ZrTiC<sub>2</sub> (space group P-3m1, no. 164)
functional: PBEsol+DMFT
calculated band gap: 0.00 eV

Ti6CSe2 (space group C2/m), -2.4% biaxial strain in the (001) plane
functional: r2SCAN meta-GGA
volume: 14.5 Å³ per atom

Hg<sub>3</sub>Zn<sub>5</sub>S<sub>6</sub>Se<sub>2</sub> (space group P3m1, no. 156)
functional: Stillinger-Weber (force field)
shear modulus (Hill average): 27.27 GPa
Young's modulus (Hill average): 73.44 GPa
elastic constant C11: 117.1 GPa
elastic constant C12: 60.69 GPa
elastic constant C13: 58.94 GPa
elastic constant C33: 126.6 GPa

Mo<sub>2</sub>Al<sub>3</sub> (space group I4/mmm, no. 139), pressurized to 1.5 GPa
functional: GGA-PBEsol
volume: 15.0 Å³ per atom

CaAgBi2 (space group P4/nmm)
functional: vdW-DF-cx
volume: 26.2 Å³ per atom

EuAgTeF (space group P4/nmm, no. 129), +3% strain along the [110] axis, no transverse cell relaxation
functional: HSE06 hybrid DFT
largest spin moment on one atom: 6.726 μB

NiAs-type NbS, -1.5% uniaxial strain parallel to [1-100]
functional: HSE06 hybrid DFT
calculated band gap: 0.00 eV

ZrO2 (space group Pca21), -1.5% biaxial strain in the (010) plane
functional: PET-MAD-S 1.6 (machine-learned potential)
energy relative to the unstrained cell: 6.145 meV/atom
mean in-plane stress, positive in tension: -5.894 GPa

YRu (space group Pm-3m), -0.75% uniaxial strain along [111]
functional: M11-L
density of states within about 0.2 eV of the Fermi level: 0.583 states/eV per atom
mean Fermi velocity: 7.818 10⁵ m/s

AgPdSn (space group F-43m)
functional: r2SCAN meta-GGA
formation energy: -0.18 eV per atom

LuPd<sub>5</sub>Al<sub>4</sub> (space group P4/mmm, no. 123)
functional: r2SCAN+SOC
remark: doubtful
density of states within about 0.2 eV of the Fermi level: 0.361 states/eV per atom

SnGeSeTe (space group R3m, no. 160)
functional: rVV10
electron effective mass: 0.29 electron masses

Mg4Sc5Ni (space group P4/mmm), +2% uniaxial strain along [001]
functional: GGA-PBEsol
density of states within about 0.2 eV of the Fermi level: 1.030 states/eV per atom
energy relative to the unstrained cell: 0.935 meV/atom
uniaxial stress, positive in tension: 0.763 GPa

wurtzite AlP (space group P6<sub>3</sub>mc, no. 186), (0001) biaxial strain, ε<sub>∥</sub> = -2.25%, ε<sub>⊥</sub> = 0
functional: HSE06 hybrid DFT
calculated band gap: 2.67 eV
measured: unstrained AlP (zincblende, F-43m): band gap 2.52 eV (300 K, indirect)

C<sub>12</sub>H<sub>12</sub>N<sub>2</sub>Se<sub>2</sub> (space group P-1, no. 2), pressurized to 3 GPa
functional: TASK
calculated band gap: 2.57 eV

V<sub>2</sub>WSi<sub>6</sub> (space group C222, no. 21), -1% uniaxial strain parallel to [001]
functional: rMS-RPBEl
density of states within about 0.2 eV of the Fermi level: 0.415 states/eV per atom

Ba<sub>2</sub>SrY<sub>3</sub>Ag<sub>3</sub>In<sub>3</sub> (space group Imm2, no. 44)
functional: HSE12
calculated band gap: 0.00 eV

CoNi<sub>3</sub> (space group P-6m2, no. 187), +0.5% isotropic strain within the (0001) plane
functional: CHGNet 0.3.0 (machine-learned potential)
energy relative to the unstrained cell: 0.579 meV/atom
mean in-plane stress, positive in tension: 1.629 GPa

C10H4Br2N4S4 (space group P21/c)
functional: PET-OMat-S+D3(BJ) (machine-learned potential)
remark: doubtful: it relaxed to a cell whose proportions differ from the given one's by over 8%
lowest optical phonon at the zone centre (negative if imaginary): 36.49 cm⁻¹

Ag<sub>2</sub>SiSe<sub>2</sub>S (space group Cmc2<sub>1</sub>, no. 36)
functional: r2SCAN+rVV10
calculated band gap: 1.12 eV

zinc-blende CdS (space group F-43m), +1% uniaxial strain along [110]
functional: mTASK
hole mass (harmonic mean over directions): 0.446 m_e
measured: unstrained CdS (phase not stated): hole mass 0.8 m_e (weighted average)

Nb<sub>3</sub>Si<sub>2</sub> (space group P4/mbm, no. 127), pressurized to 10 GPa
functional: GGA-PBEsol
calculated band gap: 0.00 eV

HfSnS<sub>2</sub>Te<sub>2</sub> (space group Imma, no. 74), -2.4% isotropic strain within the (001) plane
functional: r2SCAN meta-GGA
density of states within about 0.4 eV of the Fermi level: 0.266 states/eV per atom
energy relative to the unstrained cell: 6.130 meV/atom
mean in-plane stress, positive in tension: -1.483 GPa

CSe (space group Pnma, no. 62), pressurized to 0.5 GPa
functional: G0W0+BSE
binding energy of the lowest direct exciton: 1.790 eV
energy of the lowest bright exciton: 3.713 eV
onset of strong absorption (10 per μm): 4.004 eV
reflectance at 589 nm: 8.324 %
refractive index at 589 nm: 1.811

NiTi austenite, pressurized to 4 GPa
functional: r2SCAN meta-GGA
density of states within about 0.2 eV of the Fermi level: 1.236 states/eV per atom
mean Fermi velocity: 3.685 10⁵ m/s

Ir<sub>7</sub>Cd (space group Fm-3m, no. 225)
functional: r2SCAN meta-GGA
longitudinal speed of sound in a polycrystal: 5.211 km/s
transverse speed of sound in a polycrystal: 2.931 km/s
elastic Debye temperature: 396.7 K

MgSnO<sub>3</sub> (space group P4mm, no. 99), cell parameters taken from MgTiO<sub>3</sub>
functional: GW (G0W0 from PBE)
calculated band gap: 3.16 eV
measured: MgSnO3 (phase not stated): optical gap 3.38 eV (film, direct allowed, spray-deposited from 1:1 Mg:Sn solution, annealed at 500 C, Tauc plot)

Mg2Si (space group Pnma), +1.6% uniaxial strain along [001]
functional: r2SCAN meta-GGA
longest distance from Si to its first shell of neighbours: 3.083 Å
mean transverse strain: -0.319 %

Ni<sub>2</sub>Au (space group P-3m1, no. 164)
functional: r2SCAN-L
formation energy: 0.20 eV per atom

InAlB<sub>2</sub>P<sub>4</sub> (space group I-42m, no. 121)
functional: GGA-PBEsol
hole mass (harmonic mean over directions): 0.271 m_e
shear modulus (Hill average): 65.52 GPa
Young's modulus (Hill average): 163.5 GPa
elastic constant C11: 154.8 GPa
elastic constant C12: 80.16 GPa

YRu4Si6 (space group I-42m)
functional: HSE06 hybrid DFT
remark: doubtful: it includes the strain energy of another functional's geometry
formation energy: -0.69 eV per atom

Hf<sub>3</sub>ZrO<sub>8</sub> (space group Cmmm, no. 65)
functional: HSE06 hybrid DFT
calculated smallest direct gap: 5.111 eV